First-principles data

1. [Bi(CH3N5)2(OH)2(H2O)]⁺(aq), roughly square pyramidal, singlet, ligand bound by 2 ring N, protonated at ring N ×2; ligand, in any protonation state: 5-aminotetrazolate: B3LYP-D4/C-PCM with no outer waters bond length from Bi to the ligand's ring N 2.518 Å, shortest bond length from Bi to hydroxide 2.146 Å, longest bond length from Bi to hydroxide 2.170 Å, bond length from Bi to water 2.770 Å